Computed values

[PBEsol+SOC] dolomite-type BaB2SnO6, vanadium on the Sn site, 1 in 4: total spin moment per cell = 0.998 Bohr magnetons, largest atomic spin magnetic moment = 0.960 Bohr magnetons, max. abs. orbital moment on a single atom = 0.003 Bohr magnetons
[BEEF-vdW] L10 FeNi in No. 123, Nb on the Ni site, 1 in 16 (remark: doubtful): total spin moment per cell = 49.62 Bohr magnetons
[DFT (r2SCAN)] MnLaSbO6 in No. 149, neutral native O interstitial, 27-atom cell: total spin moment per cell = 9 Bohr magnetons, largest atomic spin magnetic moment = 2.805 Bohr magnetons
[DFT (PBEsol)] Sr3GeO5 in P-43m, neutral Ge vacancy, 36-atom cell: total spin moment per cell = 4 Bohr magnetons, largest atomic spin magnetic moment = 0.594 Bohr magnetons
[MS-B86bl] CrCa2N3 in No. 2, Na on the Ca site (site 1 of 2), 1 in 12: total spin moment per cell = 1 Bohr magnetons, largest atomic spin magnetic moment = 0.510 Bohr magnetons
[DFT-LDA] AgBGeO4 in No. 82, Be on the B site, 1 in 4: total spin moment per cell = 0.999 Bohr magnetons, largest atomic spin magnetic moment = 0.133 Bohr magnetons
[DFT (PBEsol)] cubic Na3PSe4 in No. 217, Sb on the Se site, 1 in 16: total spin moment per cell = 1 Bohr magnetons, largest atomic spin magnetic moment = 0.251 Bohr magnetons
[r2SCAN+D4] BiGaO3 in R-3, N substituting for O, 1 in 24: total spin moment per cell = 1 Bohr magnetons, largest atomic spin magnetic moment = 0.712 Bohr magnetons
[optB88-vdW] pseudobrookite Ti2MgO5, C on the O site (next to 2 Mg and 2 Ti), 1 in 30: total spin moment per cell = 2 Bohr magnetons, largest atomic spin magnetic moment = 1.371 Bohr magnetons
[hybrid DFT (HSE06)] Mn4WNb in No. 216, Zr on the W site, 1 in 4 (remark: doubtful): total spin moment per cell = 46.59 Bohr magnetons
[DFT (r2SCAN)] GeSiO4 in No. 113, neutral Ge vacancy, 24-atom cell: total spin moment per cell = 3.969 Bohr magnetons, largest atomic spin magnetic moment = 0.498 Bohr magnetons
[CAM-B3LYP] Ni5Ba6O15 in No. 155, neutral Ni vacancy (site 2 of 3), 26-atom cell: total spin moment per cell = 2 Bohr magnetons
[DFT (r2SCAN)] Ag3NbS4 in P-43m, Cd substituting for Ag, 1 in 12: total spin moment per cell = 1 Bohr magnetons, largest atomic spin magnetic moment = 0.279 Bohr magnetons
[DFT (PBEsol)] Hf3GeO8 in No. 121, Sc on the Hf site (8-fold site), 1 in 12 (remark: doubtful): total spin moment per cell = 0.246 Bohr magnetons, largest atomic spin magnetic moment = 0.011 Bohr magnetons
[HLE16] In5AgS4Se4 in No. 111, neutral In vacancy (next to 4 S), 28-atom cell (remark: doubtful: the moment doesn't fit the electron count, so bands are partly filled on this k-mesh): total spin moment per cell = 0.665 Bohr magnetons, largest atomic spin magnetic moment = 0.197 Bohr magnetons
[LDA+U] γ-GaSe in R3m, V substituting for Ga (site 2 of 2), 7.14% V: total spin moment per cell = 2.074 Bohr magnetons, largest atomic spin magnetic moment = 2.368 Bohr magnetons